DFT-PBEsol run on Rh_4/α-MoO₃(010) (clean surface), lowest-energy geometry found, no chemical reaction with the support (remark: the same calculation in r2SCAN+rVV10 missed its lab check; an atom lies within the surface; includes a change of depth between the clusters) finished: energy to split into adsorbed clusters of 2 and 2 atoms = 0.78 eV